Calculated properties

HSE06 run on Ge2 Hf2 Ta1 V1 [Immm, #71] finished: computed band-gap energy = 0.00 eV
HSE06 run on Pt1 Se2 Ta1 Te2 [P-3m1, #164] finished: computed band-gap energy = 0.00 eV